First-principles data

adsorbate-free Rh(111), band of the rock of CH3 bonded to Al (mixed with the Al-C stretch of CH3 bonded to Al; 2 modes per cell) at the reacting site before the step Cl* + AlMe2* → AlMe2Cl (earlier: AlMe2Cl monomer dissociates at its bond to Cl), 1.0 nm² cell; r2SCAN+rVV10 (remark: not checked against measurements); per-cell infrared absorption intensity for light polarized normal to the surface 1.0 km/mol
cubic GaP, antimony substituting for gallium, net spin 0 μB at charge +2 and 1 μB at charge +1; HISS; mass-weighted structural difference ΔQ = (Σ mi ΔR_i²)^½ between charge states +2 and +1 2.01 amu^½ Å; ΔR_max between charge states +2 and +1 0.13 Å